| formula | space group | system | theory | result |
|---|---|---|---|---|
| Cu-In-Sn compound Cu2InSn | Amm2, No. 38 | - | PBEsol | average DOS within approximately ±0.2 eV of the Fermi level 0.307 states/eV per atom; mean Fermi speed 11.43 10⁵ m/s; arithmetic mean of the Voigt and Reuss shear moduli 34.84 GPa; E_VRH 92.50 GPa; energy per atom referenced to the Pmmn structure 21.26 meV/atom; ν (Hill average) 0.328 |
| C10H8N2 | P2_1/c, No. 14 | +3% uniaxial deformation along [001], cell otherwise fixed | rVV10 | strain energy per atom 0.373 meV/atom; applied uniaxial stress (σ > 0 for tension) 0.380 GPa |
| Cd2Mg6S5Te3 | P3m1 | - | PBEsol | electron effective mass 0.21 m_e |
| ZrSeS | P-4m2 | - | r2SCAN | cell length a 7.550 Å; cell parameter along the c axis 10.63 Å; crystal density 4.432 g/cm^3; mean nearest-neighbour (NN) spacing 2.601 Å; shortest Zr nearest-neighbour distance 2.549 Å; first-shell Zr bond distance (max.) 2.726 Å |
| Ta-Ru-Cu compound Ta8Ru3Cu | P4/mmm, No. 123 | - | BEEF-vdW | heat of formation -0.18 eV atom⁻¹ |
| Al2Cu2IrPtTi2 | P-4m2, No. 115 | - | PET-OMat-S (machine-learned potential) | elastic constant C44 89.10 GPa; ν (Hill average) 0.387; longitudinal acoustic velocity (polycrystalline average) 4.801 km/s; shear sound speed (polycrystalline) 2.058 km/s; θ_D from elastic constants 284.9 K |
| GeO4Si | Cmmm, No. 65 | cell parameters taken from SnSiO4 | GW (G₀W₀@PBEsol) | calculated E_g 2.95 eV |
| magnesium indium cadmium chloride MgIn2CdCl6 | R3, No. 146 | - | PBEsol | minimum optical phonon frequency ω_min at the Γ point (imaginary modes negative) 29.19 cm⁻¹; relative permittivity ε_r (electronic contribution, averaged over directions) 4.223; zero-frequency electronic refractive index (directional average) 2.055 |
| lanthanum indium germanide La3In4Ge2 | C2/m, No. 12 | biaxial ε_∥ = -1.5%, (001) plane | PBEsol | average DOS within approximately ±0.2 eV of the Fermi level 0.393 states/eV per atom; strain energy per atom 6.599 meV/atom; average in-plane stress (σ_xx + σ_yy)/2 (tensile > 0) -2.750 GPa |
| Br2Cl2RbY | R3m, No. 160 | - | GW (G₀W₀@PBE) | calculated E_g 6.44 eV |
| Pt-Cu-Al compound PtCu3Al6 | P3m1, No. 156 | biaxial ε_∥ = +2.4%, (0001) plane | PET-OMat-S (machine-learned potential) | strain energy per atom 12.19 meV/atom; average in-plane stress (σ_xx + σ_yy)/2 (tensile > 0) 5.145 GPa |
| C28H24N2O4S4 | P-1, No. 2 | at a pressure of 1 GPa | HSEsol | calculated E_g 1.59 eV |